We ran a collision-limit estimate on ωB97M(2)//PBE0-D3(BJ) on the gas-phase reaction NbF4I → NbF4 + I (remark: not checked against measurements) and found that its log10(k∞,max/s⁻¹) at 200 °C is -6.4, its log10(k∞,max/s⁻¹) at 300 °C is -2.3 and its log10(k∞,max/s⁻¹) at 400 °C is 0.5.

When N–O bond scission of NO* to N* + O* over the Si termination of NiSi2(111) is calculated with harmonic transition-state theory on RPBE//rev-vdW-DF2 (remark: the surface itself rearranges), the log10 of the forward rate coefficient in s⁻¹ at 200 °C is 9.8, the log10 of the forward rate coefficient in s⁻¹ at 300 °C is 10.5 and the log10 of the forward rate coefficient in s⁻¹ at 400 °C is 11.0.

When N in place of one Si atom in the top plane of the Si-terminated MnP-type RhSi(011) surface (axes b < a < c, N relaxes off the site) is calculated with BEEF-vdW on rescaled rev-vdW-DF2 geometries (remark: the same calculation in rev-vdW-DF2 missed its lab check on pure metals; metastable, as the impurity lies lower away from the site), the energy change on replacing one silicon atom with nitrogen drawn from gaseous NH3 less 3/2 H2, the removed atom going to solid silicon is 3.57 eV and the E_segr from a like site at 4.2 Å depth to this site (negative if exothermic) is -0.97 eV.

When an O atom (bonded to 3 Ga; 2.53 Å from the defect) at interstitial H (charge -1; as H on metal; nearest metals In at 2.0 Å, Ga at 2.1 Å, In at 2.2 Å, Ga at 2.6 Å and Ga at 3.0 Å) in amorphous multicomponent oxide with In, Ga and Zn cations in a mole ratio of 2:2:1 is calculated with r²SCAN (remark: such values missed their lab check; a learned potential made the glass; usually not the lowest form at this charge), the ¹⁷O quadrupole coupling C_Q (eQV_zz/h) is 6.26 MHz and the asymmetry parameter of the nuclear quadrupole interaction is 0.37.

We ran RPBE//r2SCAN+rVV10 on dicarbonyl(cyclopentadienyl)cobalt adsorbed on clean tungsten (110) surface (A = 1.13 nm² per cell) (remark: not checked against measurements; the adsorbed molecule has a nearly broken bond) and found that its non-dissociative adsorption energy (negative if bound) is -2.08 eV.

When Te on C's site in 4H-SiC (space group P63mc) (4H polytype, quasi-cubic (k) C site, charge +2, no free-carrier scattering, 1e20 defects/cm³, averaged over directions) is calculated with HSE06 (partly with r2SCAN force constants) + T-matrix and Boltzmann transport (remark: the same calculation in r2SCAN missed its lab check on dopants that give free carriers; from a small supercell, whose images affect the defect strongly), the κL (300 K, defect mass perturbation only) is 158 W m⁻¹ K⁻¹.

We ran binary-encounter-Bethe (BEB) theory on Hartree-Fock orbitals with an ωB97M-V threshold on gaseous Sn(iPr)(NMe2) (name: (dimethylamido)(isopropyl)tin) (remark: not checked against measurements) and found that its total electron-impact ionization cross section at 50 eV is 19.6 Å², its total electron-impact ionization cross section at 70 eV is 20.4 Å², its total electron-impact ionization cross section at 100 eV is 19.5 Å², its total electron-impact ionization cross section at 200 eV is 15.1 Å², its total electron-impact ionization cross section at 500 eV is 8.72 Å² and its total electron-impact ionization cross section at 1000 eV is 5.24 Å².

We ran r2SCAN + SOC + Boltzmann transport with a constant relaxation time on SrPdCd2 (space group Cmcm, no. 63) (r2SCAN-relaxed structure, a < c < b) (remark: the same calculation in r2SCAN missed its lab check on Hall coefficients for a constant mean free path; the mean Hall coefficient's sign depends on the scattering that is assumed; so anisotropic that a polycrystal's value can lie far from the mean) and found that its ordinary low-field Hall coefficient RH for B ∥ a at 295 K (negative for electrons) is -0.900 ×10⁻¹⁰ m³/C, its ordinary low-field Hall coefficient RH for B ∥ b at 295 K (negative for electrons) is 1.70 ×10⁻¹⁰ m³/C, its ordinary weak-field Hall coefficient at 295 K with the field along the c axis (negative for electron-like carriers) is 2.32 ×10⁻¹⁰ m³/C and its direction-averaged ordinary low-field Hall coefficient RH at 295 K (negative for electrons) is 1.04 ×10⁻¹⁰ m³/C.

When wurtzite AlN co-doped with Ca (8.33% of cation sites) and Zr (8.33% of cation sites) ((0001) film, εxx = εyy = +2%, single SQS cell (Al40Ca4Zr4N48)) is calculated with r2SCAN+rVV10, the Q_Bader(Al), mean is 2.49 e, the Q_Bader(Ca), mean is 1.44 e, the Q_Bader(Zr), mean is 2.31 e and the Q_Bader(N), mean is -2.39 e.

We ran r²SCAN on an O atom (bonded to 2 In and 1 Ga; 3.11 Å from the defect) at an O vacancy holding one H (charge +1; as H on metal; the missing O was bonded to 1 In, 1 Ga and 2 Zn; nearest metals Ga at 2.0 Å, Zn at 2.2 Å, Zn at 2.4 Å, In at 3.0 Å and Ga at 3.1 Å) in amorphous InGaZnO4 (a-InGaZnO4) (remark: such values missed their lab check; a learned potential made the glass) and found that its ¹⁷O quadrupole coupling C_Q (eQV_zz/h) is 4.03 MHz and its asymmetry parameter of the nuclear quadrupole interaction is 0.29.

When the reaction AlH(CH3)2* → AlH(CH3)* + CH3* on Al/Sc-terminated Al3Sc(111) precovered with 16.4 Al per nm² (1.16 nm² cell) is calculated with harmonic transition-state theory on r2SCAN+rVV10//rev-vdW-DF2 (remark: the same calculation in rev-vdW-DF2 missed its lab check on clean surfaces' barriers; the surface itself rearranges; the layer rearranges into a lower form than its reference; an adsorbed state may be short-lived; counts from the reactant's rearranged layer), the log10 of the forward rate coefficient in s⁻¹ at 200 °C is 7.9, the log10 of the forward rate coefficient in s⁻¹ at 300 °C is 8.7 and the log10 of the forward rate coefficient in s⁻¹ at 400 °C is 9.2.

We ran ωB97X-D3(BJ) on the transition state of the gas-phase reaction Si(CH3)2(N(CH3)2)2 + Si(OH)2(OSiH3)2 → Si(CH3)2(N(CH3)2)(OSi(OH)(OSiH3)2) + HN(CH3)2 (singlet path; second reactant: a molecular model of a geminal silanol; surface modeled: silica) and found that its imaginary frequency magnitude is 90 cm-1 and its Σq_Hirshfeld (atoms of reactant 1) is 0.38 e.

When Au2PbP2 (space group Cmcm, no. 63) (r2SCAN-relaxed structure, a < c < b) is calculated with r²SCAN, the mean Fermi velocity vF is 8.27 ×10⁵ m/s.

When gas-phase elimination of atomic oxygen from SO2Br2⁺ yielding SOBr2⁺ is calculated with ωB97M-V//ωB97X-D3(BJ) (remark: not checked against measurements), the ΔE of dissociation at 0 K is 3.16 eV.

When CHCHCCH* → CHCCH* + CH* on the Si-terminated (10-11) surface of hexagonal MoSi2 is calculated with harmonic transition-state theory on optB88-vdW//rev-vdW-DF2 (remark: the same calculation in rev-vdW-DF2 missed its lab check on barriers), the log10 of the forward rate coefficient in s⁻¹ at 200 °C is -2.5, the log10 of the forward rate coefficient in s⁻¹ at 300 °C is 0.3, the log10 of the forward rate coefficient in s⁻¹ at 400 °C is 2.2 and the log₁₀(k_−1/s⁻¹), reverse step, per site with θ = 1 for each reacting adsorbate, T = 300 °C is 0.4.

When Ir_3 cluster on the clean NiAl(110) surface (most favorable stacked or standing-up configuration) is calculated with r2SCAN+rVV10, the minimum intra-cluster Ir-Ir bond length is 2.39 angstrom, the shortest distance to a surface Ni atom is 2.46 angstrom, the Q_Bader of the cluster is -2.38 e, the Σm_Hirshfeld over the cluster atoms (spin only) is 1.4 μB and the adhesion energy from a single-point free-cluster reference at the supported geometry (positive if bound) is 8.73 eV.

We ran r2SCAN with HSE06 band edges on Sb on S's site in zinc-blende CdS (space group F-43m) (remark: a charge may not be stable; an unsure finite-size correction; may be too deep; this method missed its lab check) and found that its (+5/+3) thermodynamic transition level above the valence band edge is 0.03 eV and its (+5/+3) thermodynamic transition level below the conduction band edge is 2.07 eV.

When the reaction Al(CH3)2(Cp)* → Al(CH3)2* + (Cp)* on Al-terminated RuAl(100) is calculated with harmonic transition-state theory on rev-vdW-DF2 (remark: this method missed its lab check on barriers), the log10 of the forward rate coefficient in s⁻¹ at 200 °C is 11.6, the log10 of the forward rate coefficient in s⁻¹ at 300 °C is 11.9, the log10 of the forward rate coefficient in s⁻¹ at 400 °C is 12.2, the log₁₀(k_−1/s⁻¹), reverse step, per site with θ = 1 for each reacting adsorbate, T = 300 °C is 11.7 and the log10 of the reactive sticking coefficient at 300 °C is 0.0.

When the aqueous cleavage of the Si-O bond of SiH-O at a corner of the cage Si4O6, whose other corners bear H (a cluster model of hydrogen silsesquioxane) by F⁻ (3 added explicit waters, c(etchant) = 1 mol/L, along the associative path) is calculated with LC-ωPBE-D3(BJ)/SMD//B3LYP-D4 (remark: this method missed its lab check; rough, as its top isn't a saddle), the ΔG‡(25 °C, largest rise from reactants or any earlier minimum) is 45.1 kJ/mol and the log10(k_Eyring/s⁻¹) per bond at 25 °C with 1 mol/L etchant is 4.9.

When a Zn atom (bonded to 4 O at 1.95 to 2.03 Å) in In-Zn-O in the amorphous phase (In:Zn at. ratio 1:1) (undefected host, quenched structure no. 2) is calculated with HSE06 on r2SCAN geometries (remark: such values missed their lab check; a learned potential made the glass), the ⁶⁷Zn C_Q is 23.3 MHz.

When the reaction Hf(NMe2)4 → Hf(NMe2)3* + NMe2* (Hf(NMe2)4 = tetrakis(dimethylamido)hafnium) at a full inhibitor layer of HCOOH (bound by HCOOH → CHO2* + ½ H2; 7.6 per nm²), less one molecule per cell, on bare Ru(0001) (1.57 nm² cell) is calculated with optB88-vdW//r2SCAN+rVV10 (remark: not checked against measurements; the inhibitors move aside, over an unknown barrier), the apparent barrier (transition state vs. separated reactants) is 0.34 eV, the activation barrier from the adsorbed state is 1.43 eV, the ΔETS, inhibited minus uninhibited surface, each at its best site is 2.90 eV and the E(adsorbed products) − E(separated reactants) is -0.80 eV.

When Pbcn Hf0.5Zr0.5O2 (cell and ions relaxed to zero stress, single Hf16Zr16O64 SQS cell) is calculated with r2SCAN+rVV10, the cell volume per cation is 36.68 Å³.

When the reaction O-H* + Ru(PhEt)(Et-chd) → O-Ru(Et-chd)(PhEt·H)* (Ru(PhEt)(Et-chd) = (1-ethyl-1,4-cyclohexadiene)(ethylbenzene)ruthenium) on hydroxylated monoclinic ZrO2(-111), with 4.5 bridging OH per nm² (1.33 nm² cell, gas at 10 Pa) is calculated with transition-state theory on optB88-vdW//r2SCAN+rVV10 (remark: r2SCAN+rVV10 missed its lab check on sticking probabilities; a higher saddle may lie on the way; a lower path may exist; the product can fall back, so it assumes a further step that takes 1 s; with estimated vibrations), the log10 of the net rate per site in s⁻¹ at 150 °C, ignoring competing reactions is -14.9, the log10 of the net rate per site in s⁻¹ at 250 °C, ignoring competing reactions is -15.0, the log10 of the net rate per site in s⁻¹ at 350 °C, ignoring competing reactions is -15.1 and the log10 of the net rate per site in s⁻¹ at 450 °C, ignoring competing reactions is -15.1.

When a Zn atom (bonded to 5 O at 1.97 to 2.21 Å) in amorphous multicomponent oxide with In, Ga and Zn cations in a mole ratio of 1:3:2 (undefected host, quenched structure no. 7) is calculated with r2SCAN with semicore states (remark: such values missed their lab check; a learned potential made the glass), the ⁶⁷Zn C_Q is 25.6 MHz.

We ran PBEsol + Landauer transport on the asymmetric 71° grain boundary (1 0 1)/(-4 3 -5) in D022 Al3Ti (remark: the same calculation in r2SCAN missed its lab check on pure metals' clean boundaries) and found that its AR is 2.70 fΩ m², its 1 − T̄ for electrons incident from the (1 0 1) grain (T̄ = mean transmission probability) is 59.8 %, its 1 − T̄ for electrons incident from the (-4 3 -5) grain (T̄ = mean transmission probability) is 57.4 % and its Landauer conductance per unit cross-sectional area is 0.2173 ×10¹⁵ S/m².

We ran r²SCAN on Al at the Σ5(001) twist GB in fcc Cu (on Cu sites, solute coverage 1.56 atoms/nm²) and found that its min. Al-Cu interatomic distance, d_min is 2.62 angstrom, its Q_Bader of solute Al is 1.48 e and its extra boundary-normal displacement of the grains compared with the clean boundary (positive = expansion) is 0.04 angstrom.

We ran RPBE on a single adsorbed Co atom on Co(0001) surface-alloyed with Sn to 25% of the top layer (remark: the added element's arrangement is assumed) and found that its distance to the closest Co atom at the transition state for the easiest surface hop is 2.15 angstrom, its saddle-point height over the outermost atom of the clean surface, lowest-energy hopping path is 1.05 angstrom, its q_Bader(TS), lowest-barrier hop is 0.07 e and its magnitude of the adatom's Hirshfeld magnetic moment (spin only) at the easiest hop's transition state is 1.82 μB.

When Mo at the Σ3 symmetric tilt boundary with (112) boundary plane and [1-10] tilt axis in fcc Rh (0.71 nm² per solute atom) is calculated with r²SCAN (remark: this method missed its lab check), the segregation energy at the most stable site, relative to a substitutional site in bulk Rh (negative = favorable segregation) is 0.06 eV.

When gaseous ZrCp(NMe2)3 (name: (cyclopentadienyl)tris(dimethylamido)zirconium) is calculated with ωB97M-V//ωB97X-D3(BJ) (remark: the ion is at best metastable), the Zr 4d AO contribution to the excess-electron MO (optimized anion) is 77 %, the C 2p AO contribution to the excess-electron MO (optimized anion) is 14 % and the rms radius of the added electron's orbital at the anion equilibrium geometry is 1.8 angstrom.

We ran HSE06 on Cu in an interstitial position (Cu_{i}) in alpha-Al2O3 (charge +2, spin 1/2, about Ci symmetry, nucleus: Cu with 6 O at 1.93 to 2.06 Å and 2 Al at 2.25 Å, part of the defect and with the most spin) and found that its Voronoi spin population of the atom is 0.704 electrons, its PAW-sphere s spin population of the atom is 0.003 electrons, its net p-electron spin within the atom's projector augmented-wave sphere is -0.005 electrons and its integrated d spin density inside the atomic PAW sphere is 0.712 electrons.

We ran r2SCAN ΔSCF on r2SCAN+rVV10 geometries on a surface Hf atom (bonded to 6 O, and to Cl of the adsorbate; 1.1 Å below the adsorbate-free surface's top heavy atom) beside the adsorbed product of the step O-H* + HfCl4 → O-HfCl3* + HCl on surface-hydroxylated m-HfO2(001) (7.6 OH_br/nm²) (areal coverage of 0.95 per square nanometer) (remark: its lab check passed, but had no case like this; its calibration, in a metal, may not carry over; the product may have lower forms; less sure for a transition metal in a compound) and found that its Hf 4f7/2 core ionization energy (relative to the vacuum level of the surface with no adsorbate, calibrated using one experimental peak) is 21.36 eV.

When CCCCC* formation from the C5* ring on Mo(321) (ring-C5: a ring of bare carbon atoms) is calculated with r2SCAN+rVV10//rev-vdW-DF2 (remark: the same calculation in rev-vdW-DF2 missed its lab check), the forward activation barrier from the adsorbed reactant is 0.36 eV.